{"formula": "Pt2Cu5Ge", "sg": "Pbam", "xc": "PET-OMat-S (machine-learned potential)", "remark": "without LO-TO splitting", "ω_max(Γ) [cm-1]": 219}
{"formula": "MgLa2Ga2", "case": "thin film exposing the (100) face, about 8 Å thick (on the ordered crystal's own axes), with Si for the outermost Ga", "xc": "PBEsol", "workfunction [eV]": 2.59}
{"formula": "LiCa4B3N6", "sg": "No. 229", "case": "neutral H at an interstitial site, 28-atom cell", "xc": "r2SCAN", "maximum change in position of a host atom [Å]": 0.327}
{"formula": "Au6Ag", "sg": "No. 123", "case": "substitutional Zn on the Ag site, 1 in 4", "xc": "AM05", "mean density of states in a window of roughly ±0.4 eV centred on E_F [states/eV per atom]": 0.258}
{"formula": "UFeSi", "sg": "No. 62", "xc": "HSE06", "mean density of states in a window of roughly ±0.4 eV centred on E_F [states/eV per atom]": 0.929}
{"formula": "GaAl4P2As3", "sg": "Cm", "case": "Zn substituting for Al (site 3 of 4), 1 in 12", "xc": "PET-MAD-S 1.6+D3(BJ) (machine-learned potential)", "substitutional energy [eV]": 0.95}
{"formula": "β-Mg2Si", "case": "substitutional Zr on the Mg site, 2.5% Zr", "xc": "r2SCAN+D3(BJ)", "remark": "doubtful: the moment doesn't fit the electron count, so bands are partly filled on this k-mesh", "cell spin magnetic moment [μ_B]": 1.174, "max. atomic spin moment m_s [μ_B]": 0.365}
{"formula": "Ni3C", "sg": "P6322", "case": "Cu substituting for Ni, 1 in 18", "xc": "r2SCAN-L", "mean density of states in a window of roughly ±0.4 eV centred on E_F [states/eV per atom]": 0.639}
{"formula": "TaWCo4", "sg": "No. 164", "xc": "EAM (force field)", "wavenumber of the lowest-lying optical phonon at the Brillouin zone centre (negative if imaginary) [cm-1]": 56.73}
{"formula": "(100) Ca2MgO3 surface", "sg": "No. 71", "case": "9.7 Å film", "xc": "HSE03", "CBM depth below vacuum [eV]": 1.46}
{"formula": "(10-10) Cd2ZnS3 surface", "sg": "No. 186", "case": "6.9 Å film", "xc": "HSE06", "mean nearest-neighbour distance [Å]": 2.387, "film thickness t from the outermost nuclear positions [Å]": 5.446, "closest atom–atom distance [Å]": 2.228}
{"formula": "Ir4Al2InSn3", "sg": "Pm", "xc": "OFR2", "remark": "doubtful: it includes the strain energy of another functional's geometry", "energy of mixing ΔE_mix (reference states: Ir4In3Sn3 and Ir4Al3Sn3, both in space group P2/m) [meV atom⁻¹]": -2.405}
{"formula": "(11-20) Mg4Au3Cu surface", "sg": "No. 166", "case": "11.4 Å film", "xc": "BLYP", "workfunction [eV]": 3.28}
{"formula": "Pb7SSe4Te2", "sg": "No. 107", "case": "neutral missing Pb atom (site 3 of 7), 28-atom cell, from the pure elements", "xc": "SevenNet-0 (machine-learned potential)", "defect formation enthalpy ΔH_f [eV]": 1.29}
{"formula": "TaNi4P2", "sg": "No. 136", "case": "neutral missing P atom, 28-atom cell", "xc": "r2SCAN", "mean density of states in a window of roughly ±0.4 eV centred on E_F [states/eV per atom]": 0.721}
{"formula": "(11-20) KLi2AsBr6 surface", "sg": "No. 148", "case": "13.4 Å film", "xc": "HSEsol", "computed bandgap [eV]": 3.58}